DFT results

GGA-PBEsol predicts that VMoTe4 (vanadium molybdenum telluride) (space group P-6m2, no. 187) has a density of states within about 0.2 eV of the Fermi level of 0.292 states/eV per atom, a spin polarisation near the Fermi level of -25.60 % and a largest spin moment on one atom of 0.835 μB.
GGA-PBE gives the Ti-Ta-W-Mo compound TiTaWMo (space group Cmm2, no. 35) (biaxial ε_∥ = -0.8%, (010) plane) a density of states within about 0.2 eV of the Fermi level of 1.099 states/eV per atom, an energy relative to the unstrained cell of 1.551 meV/atom and a mean in-plane stress, positive in tension of -2.039 GPa.
r²SCAN predicts that Au4SnSb (gold tin antimonide) (space group R3, no. 146) has a density of states within about 0.2 eV of the Fermi level of 0.374 states/eV per atom.
LDA gives Ni6As2P (space group P-6) (+0.75% biaxial strain in the (0001) plane) (remark: doubtful: the k-mesh, or the interpolation on it, may be too coarse) a density of states within about 0.2 eV of the Fermi level of 0.664 states/eV per atom.
LDA gives Ta2S5 (tantalum sulfide) (space group I4/mmm, no. 139) a density of states within about 0.2 eV of the Fermi level of 0.421 states/eV per atom.
GGA-PBE predicts that NaScFe2O4 (sodium scandium iron oxide) (space group P4/mmm, no. 123) has a density of states within about 0.2 eV of the Fermi level of 0.509 states/eV per atom, a spin polarisation near the Fermi level of -61.79 % and a largest spin moment on one atom of 2.727 μB.
GGA-PBE predicts that NiC3Sb4 (space group I-42m) (at 4 GPa) has a density of states within about 0.2 eV of the Fermi level of 0.123 states/eV per atom.
PBE+D3 gives selenium (space group C2/m, no. 12) (remark: doubtful: the k-mesh, or the interpolation on it, may be too coarse) a density of states within about 0.2 eV of the Fermi level of 0.280 states/eV per atom.
GGA-PBEsol gives C49 zirconium disilicide a density of states within about 0.2 eV of the Fermi level of 0.222 states/eV per atom.
PBEsol+SOC predicts that rock-salt LaAs (space group Fm-3m) (remark: doubtful) has a density of states within about 0.2 eV of the Fermi level of 0.116 states/eV per atom.
rSCAN predicts that B2 nickel monoaluminide (space group Pm-3m, no. 221) (+1.5% (111) biaxial strain, out-of-plane dimension fixed) has a density of states within about 0.2 eV of the Fermi level of 0.406 states/eV per atom, a mean Fermi velocity of 7.201 10⁵ m/s, an energy relative to the unstrained cell of 7.009 meV/atom and a mean in-plane stress, positive in tension of 6.204 GPa.
GGA-PBEsol gives a two-dimensional crystal of HfWS3Se (cell parameters taken from WMoS3Se) a density of states within about 0.2 eV of the Fermi level of 0.490 states/eV per atom.